DFT results

HfAuAl [F-43m]
functional: optPBE-vdW
cell volume per atom: 21 Å³ per atom

PbSn2Se2Te [P3m1, no. 156]
functional: BEEF-vdW
cell volume per atom: 31 Å³ per atom

NbS2 [P63/mmc, no. 194]
functional: LDA
cell volume per atom: 17 Å³ per atom

RbKSrCaSb2 [Pmm2, no. 25]
functional: PBEsol
cell volume per atom: 41 Å³ per atom

MgLaY [I4mm, no. 107], [110]–[001] shear strain: +3.38%
functional: r²SCAN
remark: without LO-TO splitting
highest optical phonon frequency at Γ: 225 cm^-1

CdRuPdIn [F-43m, no. 216]
functional: HISS+SOC
frequency of the lowest Γ-point optical mode (negative values denote imaginary frequencies): 158.0 cm^-1

ScTiZn4Al2 [P4/mmm, no. 123]
functional: r²SCAN
density: 5.456 g/cc
mean nearest-neighbor separation: 2.705 angstrom
a-axis lattice constant: 4.494 angstrom
unit cell dimension c: 6.153 angstrom
average of the 14 shortest interatomic distances from the Zn site: 2.904 angstrom

Mo2RhCu [Pmmm, no. 47], fixed Mo2RhPt cell
functional: r²SCAN
N(E) within ~0.2 eV of E_F: 0.657 states/eV per atom
Fermi velocity averaged over the Fermi surface: 4.591 10⁵ m/s
direction-averaged Drude plasma frequency: 6.038 eV
product of resistivity and electron mean free path, averaged over directions: 8.154 10⁻¹⁶ Ω m²

Ti2Pt2NiCuZn2 [P-4m2, no. 115]
functional: vdW-DF3-opt1
cell volume per atom: 14 Å³ per atom

Mn2FeNi [Pmm2, no. 25]
functional: HSE06
bulk elastic modulus: 309 GPa

In2AlPAs2 [Cm, no. 8]
functional: PBEsol
remark: doubtful
total (electronic + ionic) dielectric constant: 14

Hf3IrAl3Si2 [P-62m, no. 189]
functional: rVV10
cell volume per atom: 17 Å³ per atom

Ag2AlGaS2Te2 [P1, no. 1]
functional: r²SCAN+D3(BJ)+SOC
effective mass of electrons: 0.16 m0

Ag6Zn [C2/m, no. 12]
functional: PBEsol
cell volume per atom: 16 Å³ per atom

Na2HfBr6 [C2/m, no. 12]
functional: PET-MAD-S 1.6 (machine-learned potential)
E_f: -1.8 eV per atom

InAl3N3As [Pm], at 4 GPa
functional: r²SCAN
a-axis lattice constant: 5.346 angstrom
b-axis lattice constant: 3.358 angstrom
unit cell dimension c: 6.099 angstrom
density: 4.743 g/cc
mean nearest-neighbor separation: 1.969 angstrom
shortest In–neighbor distance in the first coordination shell: 2.174 angstrom